1. amorphous In-Ga-Zn-O (In:Ga:Zn = 1:4:1), O atom (bonded to 3 Ga; 2.66 Å from the defect) at interstitial H (charge -1; as a hydroxyl; nearest metals Ga at 2.4 Å, Ga at 2.4 Å, Ga at 2.4 Å, Ga at 2.5 Å and Ga at 2.8 Å): DFT (r2SCAN) (remark: such values missed their lab check; a learned potential made the glass; it may ionize in a larger cell; metals trap two of the electrons, and in HSE06 such forms are almost never as stable as charge +1) quadrupole coupling C_Q of ¹⁷O 5.99 MHz, field-gradient asymmetry η 0.34
2. amorphous In-Ga-Zn-O (In:Ga:Zn = 2:1:2), O atom (bonded to 2 In and 2 Zn; 2.27 Å from the defect) at an O vacancy holding two H (charge +2; as one H on metal and a hydroxyl; the missing O was bonded to 3 In and 1 Ga; nearest metals Ga at 1.8 Å, In at 2.3 Å, In at 2.5 Å, In at 2.5 Å and Ga at 3.6 Å): DFT (r2SCAN) (remark: such values missed their lab check; a learned potential made the glass) quadrupole coupling C_Q of ¹⁷O -2.90 MHz, field-gradient asymmetry η 0.42
3. low-density amorphous structure of InGaZnO$_{4}$ at 4.75 grams per cubic centimetre, O atom (bonded to 1 In and 2 Ga; 2.97 Å from the defect) at an O vacancy holding one H (charge -1; as H on metal; the missing O was bonded to 3 In; nearest metals In at 2.0 Å, In at 2.2 Å, In at 2.3 Å, Ga at 3.2 Å and Zn at 3.6 Å): LAK on r2SCAN geometries (remark: such values missed their lab check; a learned potential made the glass; it may ionize in a larger cell; metals trap two of the electrons, and in HSE06 such forms are almost never as stable as charge +1) quadrupole coupling C_Q of ¹⁷O 6.08 MHz
4. amorphous In-Ga-Zn-O (In:Ga:Zn = 2:1:3), O atom (bonded to 2 In and 1 Ga; 3.71 Å from the defect) at interstitial H (charge -1; as a hydroxyl; nearest metals Zn at 2.5 Å, Zn at 2.6 Å, In at 2.7 Å, In at 2.9 Å and Zn at 2.9 Å): DFT (r2SCAN) (remark: such values missed their lab check; a learned potential made the glass; it may ionize in a larger cell; metals trap two of the electrons, and in HSE06 such forms are almost never as stable as charge +1) quadrupole coupling C_Q of ¹⁷O 4.22 MHz, field-gradient asymmetry η 0.32
5. amorphous In-Ga-Zn-O (In:Ga:Zn = 5:1:6), O atom (bonded to 4 Zn at 1.89 to 2.03 Å) (the higher in coupling of 2 such), defect-free, quenched sample 2: HSE06 on r2SCAN geometries (remark: such values missed their lab check; a learned potential made the glass) quadrupole coupling C_Q of ¹⁷O 2.14 MHz
6. non-crystalline In$_{2}$O$_{3}$, O atom (neighbours In at 2.08 Å (which has 5 O), In at 2.09 Å (6 O), In at 2.21 Å (5 O); 3.61 Å from the defect) at an O vacancy (charge 0; the missing O was bonded to 3 In; nearest metals In at 1.9 Å, In at 2.4 Å, In at 3.1 Å, In at 3.7 Å and In at 3.8 Å): HSE06 on r2SCAN geometries (remark: such values missed their lab check; a learned potential made the glass; the structure isn't a minimum in HSE06; it may ionize in a larger cell; includes a lasting rearrangement of the glass) quadrupole coupling C_Q of ¹⁷O 4.86 MHz, field-gradient asymmetry η 0.37
7. amorphous In-Ga-Zn oxide (In:Ga:Zn = 4:1:1), O atom (neighbours In at 2.07 Å (which has 5 O), In at 2.10 Å (5 O), In at 2.12 Å (4 O), In at 2.53 Å (6 O); 2.79 Å from the defect) at an O vacancy holding two H (charge 0; as two H on metals; the missing O was bonded to 4 In; nearest metals In at 2.2 Å, In at 2.2 Å, In at 2.2 Å, In at 2.3 Å and In at 3.7 Å): DFT (r2SCAN) (remark: such values missed their lab check; a learned potential made the glass; includes a lasting rearrangement of the glass) quadrupole coupling C_Q of ¹⁷O 2.72 MHz, field-gradient asymmetry η 0.61
8. amorphous ternary oxide containing indium and gallium in a mole ratio of 2 to 1, O atom (bonded to 2 In and 1 Ga; to 3 In and 1 Ga without the defect; 1.66 Å from the defect) at an O vacancy (charge +2; the missing O was bonded to 2 In and 1 Ga; nearest metals Ga at 1.8 Å, In at 2.5 Å, In at 2.6 Å, In at 2.9 Å and In at 3.4 Å): LAK on r2SCAN geometries (remark: such values missed their lab check; a learned potential made the glass; includes a lasting rearrangement of the glass; the sign means little, as η is near 1) quadrupole coupling C_Q of ¹⁷O -3.94 MHz
9. non-crystalline Ga$_{2}$O$_{3}$, O atom (bonded to 3 Ga; 3.45 Å from the defect) at an O vacancy (charge +2; the missing O was bonded to 3 Ga; nearest metals Ga at 2.4 Å, Ga at 2.5 Å, Ga at 2.6 Å, Ga at 3.5 Å and Ga at 3.5 Å): LAK on r2SCAN geometries (remark: such values missed their lab check; a learned potential made the glass; includes a lasting rearrangement of the glass) quadrupole coupling C_Q of ¹⁷O 5.21 MHz
10. amorphous In-Ga-Zn oxide (In:Ga:Zn = 4:2:3), O atom (neighbours Ga at 1.89 Å (which has 4 O), Zn at 1.97 Å (4 O), In at 2.13 Å (5 O), In at 2.21 Å (5 O); 2.91 Å from the defect) at an O vacancy (charge +2; the missing O was bonded to 1 In, 1 Ga and 2 Zn; nearest metals Zn at 2.1 Å, In at 2.5 Å, Ga at 2.6 Å, Zn at 2.7 Å and Zn at 3.5 Å): LAK on r2SCAN geometries (remark: such values missed their lab check; a learned potential made the glass; includes a lasting rearrangement of the glass) quadrupole coupling C_Q of ¹⁷O 1.27 MHz, field-gradient asymmetry η 0.71
11. amorphous In-Ga-Zn-O (In:Ga:Zn = 3:1:1), O atom (bonded to 2 Ga and 1 Zn; 2.90 Å from the defect) at interstitial H (charge -1; as H on metal; nearest metals Zn at 1.7 Å, In at 1.9 Å, Zn at 2.5 Å, Ga at 3.0 Å and In at 3.1 Å): HSE06 on r2SCAN geometries (remark: such values missed their lab check; a learned potential made the glass; usually not the lowest form at this charge) quadrupole coupling C_Q of ¹⁷O 4.76 MHz
12. amorphous In-Ga-Zn oxide (In:Ga:Zn = 1:1:2), O atom (bonded to 2 In and 2 Zn; 3.16 Å from the defect) at interstitial H (charge -1; as H on metal; nearest metals Zn at 1.7 Å, Zn at 1.9 Å, In at 2.2 Å, Zn at 2.7 Å and Ga at 3.5 Å): LAK on r2SCAN geometries (remark: such values missed their lab check; a learned potential made the glass; usually not the lowest form at this charge) quadrupole coupling C_Q of ¹⁷O 1.88 MHz
13. amorphous Ga-Zn oxide (Ga:Zn = 5:1), O atom (bonded to 4 Ga; 3.58 Å from the defect) at an O vacancy holding one H (charge -1; as H on metal; the missing O was bonded to 2 Ga and 1 Zn; nearest metals Ga at 1.2 Å, Ga at 1.8 Å, Zn at 2.5 Å, Ga at 3.3 Å and Ga at 3.3 Å): LAK on r2SCAN geometries (remark: such values missed their lab check; a learned potential made the glass; metals trap two of the electrons, and in HSE06 such forms are almost never as stable as charge +1; the sign means little, as η is near 1) quadrupole coupling C_Q of ¹⁷O 1.28 MHz
14. amorphous In-Zn oxide (In:Zn = 1:2), O atom (bonded to 3 In and 1 Zn; 2.45 Å from the defect) at interstitial H (charge -1; as H on metal; nearest metals Zn at 1.6 Å, In at 2.3 Å, In at 2.5 Å, Zn at 2.8 Å and In at 3.1 Å): LAK on r2SCAN geometries (remark: such values missed their lab check; a learned potential made the glass; the structure isn't a minimum in HSE06; usually not the lowest form at this charge; includes a lasting rearrangement of the glass) quadrupole coupling C_Q of ¹⁷O 1.58 MHz
15. amorphous In-Ga-Zn-O (In:Ga:Zn = 3:1:2), O atom (bonded to 1 Ga and 3 Zn; 3.78 Å from the defect) at interstitial H (charge -1; as H on metal; nearest metals Zn at 1.7 Å, Ga at 1.8 Å, In at 2.6 Å, Ga at 3.2 Å and Zn at 3.2 Å): DFT (r2SCAN) (remark: such values missed their lab check; a learned potential made the glass; usually not the lowest form at this charge) quadrupole coupling C_Q of ¹⁷O -0.80 MHz, field-gradient asymmetry η 0.46
16. amorphous In-Ga-Zn-O (In:Ga:Zn = 2:2:1), O atom (bonded to 2 In and 2 Zn; 2.46 Å from the defect) at interstitial H (charge -1; as H on metal; nearest metals Zn at 1.9 Å, In at 1.9 Å, In at 2.1 Å, In at 3.2 Å and In at 3.3 Å): HSE06 on r2SCAN geometries (remark: such values missed their lab check; a learned potential made the glass; usually not the lowest form at this charge) quadrupole coupling C_Q of ¹⁷O 1.29 MHz